DFT results

PBEsol on rescaled r2SCAN geometries run on orthorhombic nickel monosilicide (Pnma), helium diffusing interstitially, via a kick-out step in which He replaces a lattice Si atom (remark: not checked against measurements) finished: E_m along [010] (no ZPE) = 1.05 eV, ZPE-corrected migration barrier in the [010] direction (ZPE from r2SCAN) = 0.99 eV